Calculated properties

ωB97X-D3(BJ) run on transition state of the gas-phase abstraction NbH3Cp2 + NH2 → NbH2Cp2 + NH3, reaction path with spin multiplicity 2 finished: interatomic distance R(Nb-H) of the cleaving bond = 1.75 Å, order of the breaking niobium-hydrogen bond from Mayer analysis = 0.78, N-H distance (forming bond) = 1.97 Å, forming-bond N-H Mayer BO = 0.14
r2SCAN+rVV10 run on amorphous InGaZnO₄ with a surface OH density of 6.9 nm⁻², band of the O-H stretch of OH bonded to Ga and Si (one mode per cell) at the reacting site after the step O-SiH2(NHtBu)* + H2O → O-SiH2(OH)* + tBuNH2 (earlier: SiH2(NHtBu)2 binds at O-H and loses NHtBu as tBuNH2), cell area 1.2 nm² (remark: such values missed their lab check in r2SCAN+rVV10; one small patch, and a learned potential made the glass; the product may have lower forms) finished: harmonic frequency ω = 3686 1/cm, anharmonic wavenumber ν̃_anh (Morse approximation) = 3491 1/cm, harmonic vibrational frequency upon H-to-D isotopic substitution = 2684 1/cm
TASK on r2SCAN geometries run on Nb-doped α-Ga₂O₃ (space group R-3c), 1.56% Nb on the Ga sublattice, 6.5×10²⁰ cm⁻³, neutral dopants in a periodic supercell, undoped r2SCAN lattice parameters, without SOC (remark: not checked against measurements; one dopant per cell can't show mixed charge states) finished: number of free charge carriers in the host bands per impurity atom = 0.00
PBEsol on rescaled r2SCAN geometries run on ScAl (space group Pm-3m), free-standing 0.84 nm thick (100) film, 5 atomic layers, both faces Al-terminated (remark: this method missed its lab check on elements' work functions) finished: work function Φ = 3.87 eV
r2SCAN+rVV10 run on hydroxylated α-Al₂O₃(11̄02) slab with a terminal OH density of 4.1 nm⁻² and a bridging OH density of 4.1 nm⁻², etch step *Al + *OH + HCl(g) → *Al-Cl + H2O(g) (HCl turning OH into H2O), 1.22 nm² surface cell (remark: not checked against measurements; a better way to the gas may need less; no saddle was found) finished: overall activation energy (maximum energy rise from any state to any later state, desorption included) = 1.68 eV
RPBE on r2SCAN geometries run on palladium silicide (Pd₂Si) (space group P6̄2m), dissolved Zn, chemical potentials bounded by the elemental phases or spontaneous vacancy formation, competing compounds not considered (remark: the same calculation in r2SCAN missed its lab check) finished: equilibrium Ea for Pd-vacancy-assisted diffusion from the ground-state site, Pd-rich = 4.63 eV, Si-rich equilibrium activation enthalpy of diffusion via V_Pd, with its most stable site as the zero of energy = 1.37 eV
optB88-vdW//rev-vdW-DF2 run on reaction SiH₂I₂* → SiHI₂* + H* on Si-terminated IrSi(011) (axes b < a < c) precovered with 7.6 Si per nm², surface cell area 1.57 nm² (remark: the same calculation in rev-vdW-DF2 missed its lab check on clean surfaces' barriers) finished: reaction barrier measured from the adsorbed reactant = 0.19 eV, reverse activation energy relative to the separately adsorbed products = 2.38 eV, Ea,app (from the gas-phase reactant) = -0.51 eV
DD-r2SCAN run on monoclinic HfO₂, (V(O)–Ca(Hf)) defect complex, O site in a shell of 3 Hf, mean radius 2.08 Å, charge states -1 and -2 with net moments of 1 μB and 0 μB respectively, the -2 state being metastable (remark: such values missed their lab check) finished: Eem^vert (e⁻ capture, initial q = -1) = 0.19 eV, vertical defect-to-conduction-band transition energy, initial charge -2 = 2.05 eV
hybrid DFT (HSE06) run on monoclinic ZrO2 (space group P21/c), Os on Zr's site, charge -3, spin 1/2, about C1 symmetry, nucleus: O with 2 Zr at 2.03 to 2.18 Å and 1 Os at 2.09 Å, 2.09 Å from the atom with the most spin (remark: this charge is never the stable one) finished: isotropic hyperfine parameter a for ¹⁷O = 2.10 MHz, ¹⁷O anisotropic HFCC A_aniso (A∥ = A_iso + 2A_aniso) = -1.18 MHz, nuclear quadrupole coupling constant of ¹⁷O = -2.57 MHz, EFG asymmetry parameter η = 0.29, net unpaired spin inside the atomic Voronoi polyhedron = 0.012 electrons, local p-channel spin population (PAW-sphere projection) = 0.002 electrons
r2SCAN+rVV10//rev-vdW-DF2 run on reaction Ir(EtCp)(chd)* → Ir(cyclo[C(CHCH3)CHCHCHCH])(chd)* + H* on Ir(211) precovered with 5.5 H per nm², 1.82 nm² cell, chd: 1,3-cyclohexadiene (remark: the same calculation in rev-vdW-DF2 missed its lab check on clean surfaces' barriers; an adsorbate's ring lies on the surface, and has nearly left its metal) finished: reaction barrier measured from the adsorbed reactant = 0.68 eV
hybrid DFT (HSE06) run on carbon interstitial near the interface of nitrided SiO₂ on polar 4H-SiC surfaces, 5.5 Å into the amorphous SiO2 from interface 1, the Si face, (0001), of 4H-SiC against nitrided SiO2, bonded to 1 O + 1 Si at charge +2, bonded to 1 O + 2 Si at charge -1 (remark: one site in one model; a metastable level; includes a wider rearrangement of the stack; this method missed its lab check; includes rebonding) finished: vertical transition level for charge +1 to 0 above the VBM of 4H-SiC = 2.75 eV, Franck-Condon shift in the final state of the +1 → 0 charge transition = 2.62 eV, ΔQ (+1/0) = 9.6 amu^½ Å
hybrid DFT (HSE06) run on O vacancy near the SiO₂/polar-Al₀.₂₅Ga₀.₇₅N interfaces, a-SiO₂/Al₀.₂₅Ga₀.₇₅N(0001̄) N-face, interface 2, 1.4 Å into the a-SiO₂, site bonded to 2 Si, EF = E_VBM(Al₀.₂₅Ga₀.₇₅N), O₂ molecule reference (remark: one site in one model; not checked against measurements) finished: defect formation energy in charge state +1 = 3.40 eV, defect formation energy in charge state 0 = 4.82 eV
r2SCAN+rVV10 run on ZnEt2 adsorbed on fluorinated wurtzite ZnO(0001), with 5.6 bridging F per nm², molecularly adsorbed at 0.92 per nm² (remark: the slab has an unscreened polarization field; a bond of the surface opens) finished: deformation energy of the surface = 1.11 eV, adsorbate strain energy (distortion/interaction analysis) = 1.12 eV, interaction energy of the deformed adsorbate and surface = -4.01 eV, nonlocal dispersion component of E_ads = -0.55 eV
detailed balance with unit sticking on optB88-vdW//rev-vdW-DF2 run on CH3F adsorbed on Hf/N-terminated HfN(100) (remark: the same calculation in rev-vdW-DF2 missed its lab check on binding energies) finished: log10 of the desorption rate constant in s⁻¹ at 200 °C = 9.8, log10 of the desorption rate constant in s⁻¹ at 300 °C = 10.6, log10 of the desorption rate constant in s⁻¹ at 400 °C = 11.2
HSE06 on r2SCAN geometries run on amorphous In-Zn oxide (In:Zn = 2:1), O atom (neighbours In at 2.10 Å (which has 5 O), In at 2.11 Å (3 O), In at 2.29 Å (6 O); 2.41 Å from the defect) at an O vacancy (charge 0; the missing O was bonded to 4 In; nearest metals In at 1.7 Å, In at 2.4 Å, In at 2.5 Å, In at 2.8 Å and Zn at 3.7 Å) (remark: such values missed their lab check; a learned potential made the glass; includes a lasting rearrangement of the glass) finished: ¹⁷O quadrupole coupling C_Q (eQV_zz/h) = 5.40 MHz, EFG asymmetry parameter η = 0.78
binary-encounter-Bethe (BEB) theory on G0W0 levels//ωB97X-D3(BJ) run on gaseous HfCpMe3, name: (cyclopentadienyl)trimethylhafnium (remark: not checked against measurements) finished: peak electron-impact total ionization cross section (TICS) = 27.3 Å², electron impact energy at maximum σ_ion = 69 eV
LAK with a full core hole on r2SCAN geometries run on non-crystalline In-Ga oxide of metal composition In:Ga = 1:5, O atom (neighbours Ga at 1.85 Å (which has 4 O), Ga at 1.97 Å (5 O), In at 2.07 Å (4 O)), melt-quench model no. 7, without defects, 1 eV smearing, energy calibration from the experimental ZnO peak position (remark: such values missed their lab check; a learned potential made the glass) finished: O K-edge absorption threshold (taken at a cross-section of 0.25 Mb) = 531.57 eV, spectral centroid Ec of the oxygen K-edge absorption in the range 528 to 548 eV = 538.53 eV, position of the 1st of 2 absorption peaks at the O K edge = 534.7 eV, O K-edge XAS peak position (peak 2 of 2) = 539.0 eV
PBE0-D3(BJ)//ωB97X-D3(BJ) run on the reactant complex of the gas-phase oxidative addition Pt(CH3)2(CO) + HI → PtH(CH3)2I(CO), singlet (remark: not checked against measurements) finished: relative enthalpy ΔH at 298 K (isolated reactants taken as zero) = -59.9 kJ/mol
PBEsol on r2SCAN geometries run on AlAs (space group F-43m), recoiling Al atom, bonded to 4 As, 144-atom cell at 0 K, kicked about 3° off [111], 3° from pointing at a bonded neighbour, on a line that passes 0.1 Å from the As atom 2.5 Å ahead, one trajectory after a recoil of 24.8 eV (remark: not checked against measurements) finished: total formation energy of the relaxed residual defects = 9.51 eV
RPBE run on Cr at the symmetric [11̄00] tilt grain boundary with (112̄3) boundary plane in hcp Ru, solute concentration at the boundary of 1 atom/0.83 nm² (remark: the same calculation in r2SCAN missed its lab check) finished: segregation energy at the most stable site, relative to a substitutional site in bulk Ru (negative = favorable segregation) = -0.12 eV
HSE06 on r2SCAN geometries run on amorphous 2:1:3 indium-gallium-zinc oxide, In atom (bonded to 6 O; 3.96 Å from the defect) at an O vacancy (charge 0; the missing O was bonded to 2 In and 2 Zn; nearest metals In at 1.6 Å, Zn at 1.8 Å, In at 2.3 Å, Zn at 2.5 Å and Zn at 3.4 Å) (remark: such values missed their lab check, which had only other elements; a learned potential made the glass) finished: C_Q(¹¹⁵In) = 151 MHz
harmonic transition-state theory on optB88-vdW//rev-vdW-DF2 run on surface reaction (CH₃)₂NNH₂_ads → N(CH₃)₂_ads + NH₂_ads on Mo(110) with an I precoverage of 5.3 × 10¹⁴ atoms/cm², surface cell area 1.12 nm² (remark: the same calculation in rev-vdW-DF2 missed its lab check on clean surfaces' barriers; the barrier may be too high, as the path starts above the reactants' lowest state; the layer rearranges into a higher form than its reference, and a lower one may exist; any barrier to entering the layer is left out; may be too fast, as any rise to the separated fragments isn't counted) finished: log10 of the reactive sticking coefficient at 300 °C, neglecting site blocking by the layer = -3.3
LAK on r2SCAN geometries run on non-crystalline In-Ga oxide of metal composition In:Ga = 1:2, O atom (bonded to 1 In and 2 Ga; 3.72 Å from the defect) at interstitial H (charge +1; as a hydroxyl; nearest metals Ga at 2.3 Å, In at 2.6 Å, In at 2.6 Å, Ga at 2.7 Å and Ga at 2.7 Å) (remark: such values missed their lab check; a learned potential made the glass) finished: ¹⁷O quadrupole coupling C_Q (eQV_zz/h) = 4.14 MHz
PBE0-D3(BJ)/SMD//B3LYP-D4 with no outer waters run on the aqueous conversion of [Sr(C2H7O7P2)(H2O)7]⁺ (capped square antiprismatic, singlet, ligand bound by 2 phosphoryl O, protonated at alcohol O and phosphoryl O ×3) to [Sr(C2H7O7P2)(H2O)6]⁺ (dodecahedral, singlet, ligand bound by 1 alcohol OH and 1 phosphoryl O, protonated at coordinated alcohol O and phosphoryl O ×3), balanced by liquid water; ligand, in any protonation state: 1-hydroxyethane-1,1-diphosphonate (remark: not checked against measurements) finished: ΔG⦵ at 25 °C = -19.1 kJ/mol
ωB97M-V//r2SCAN+rVV10 run on SiH2(NEt2)2 adsorbed on Ge(100)-(2×1), with one OH and one H on each dimer, and every OH on the same side of the row, molecularly adsorbed at 0.39 per nm² (remark: not checked against measurements; at best metastable, as a reacted form is lower in r2SCAN+rVV10) finished: adsorbate binding energy Eb (more negative = stronger binding) = -0.87 eV
r2SCAN ΔSCF on r2SCAN+rVV10 geometries run on Si(100)-(2×1):H,OH with one of each on every dimer and all OH along the same edge of the row, Ni atom (in C10H10Ni; bonded to 8 C) of reacted NiCp2 (inserted into a surface Si-Si bond), coverage = 0.85/nm2 (remark: its lab check passed, but had no case like this; the surface is metastable, as it has a lower form; its calibration, in a metal, may not carry over; other products may be lower; less sure for a transition metal in a compound) finished: Ni 2p3/2 BE (vs. E_vac of the adsorbate-free surface, one-point calibration to experiment) = 858.16 eV
hybrid DFT (HSE06) run on monoclinic Ga₂O₃, (Sn(Ga)–Li(Ga)) defect complex, most favourable atomic arrangement for each defect charge (remark: the supercell may bias an open shell's anisotropy; its two charges lie on unlike sites or axes; not checked against measurements) finished: Fermi level above EV at which the stable charge state changes between +1 and 0, for a hydrostatic volume change of -1.5% = 1.004 eV, Fermi level above EV at which the stable charge state changes between +1 and 0, for a hydrostatic volume change of +1.5% = 1.012 eV, (+1/0) charge transition level above the VBM at -2% biaxial strain in the (001) plane = 0.924 eV, (+1/0) charge transition level above the VBM at +2% biaxial strain in the (001) plane = 1.043 eV, Fermi level above EV at which the stable charge state changes between +1 and 0, at -1% strain under uniaxial stress along [100] = 0.958 eV, Fermi level above EV at which the stable charge state changes between +1 and 0, at +1% strain under uniaxial stress along [100] = 1.062 eV
HSE06 on r2SCAN geometries run on amorphous In-Ga-Zn oxide (In:Ga:Zn = 3:2:1), Zn atom (bonded to 4 O and 1 H; to 5 O without the defect; 1.76 Å from the defect) at an O vacancy with one H 2.9 Å away (charge -1; as H on metal; the missing O was bonded to 1 In, 1 Ga and 2 Zn; the metals nearest to the vacant site are Ga at 1.7 Å, In at 1.9 Å, Zn at 2.2 Å, Zn at 2.3 Å and In at 3.6 Å) (remark: such values missed their lab check; a learned potential made the glass; it may ionize in a larger cell; metals trap two of the electrons, and in HSE06 such forms are almost never as stable as charge +1) finished: nuclear quadrupole coupling constant C_Q of ⁶⁷Zn = 12.6 MHz
hybrid DFT (HSE06) run on A-La₂O₃, point defect Znᵢ (remark: r2SCAN misplaces the host's 4f levels; a lower state may be missing; the host's gap may be too narrow; this method missed its lab check) finished: transition level (-3/-4) above Ev = 4.86 eV, transition level (-3/-4) below Ec = 0.38 eV
DD-PBE0 on HSE06 geometries run on gallium nitride (GaN), (P(N)–As(N)) defect complex, charge +1, spin 1/2, about C1 symmetry, nucleus: P with 4 Ga at 2.23 to 2.28 Å, part of the defect, 3.0 Å from the atom with the most spin finished: net unpaired spin inside the atomic Voronoi polyhedron = 0.247 electrons
PBEsol on r2SCAN geometries run on Ta2N (space group P-31m), Pt migration by the vacancy mechanism, on Ta's site, paired with a vacancy of Ta (remark: not checked against measurements; activation energies built on it missed their lab check) finished: migration energy along [001] = 3.56 eV, upper bound on the migration barrier for three-dimensional diffusion = 3.89 eV, highest transition-state energy among the impurity hops, referenced to the ground-state impurity–vacancy complex = 1.80 eV
DFT-PBEsol run on OH-terminated α-cristobalite SiO₂(101) with 4.9 single Si-OH groups per nm², band of the torsion of OH bonded to Si (one mode per cell) at the reacting site after the step O-HfBr3* + NH3 → O-HfBr2(NH2)* + HBr (earlier: HfBr4 binds at O-H and loses Br as HBr), cell area 1.6 nm² (remark: not checked against measurements; another conformer than in r2SCAN+rVV10; the product may have lower forms; rough, from few k-points) finished: IIR per cell (in-plane, x + y) = 130 km/mol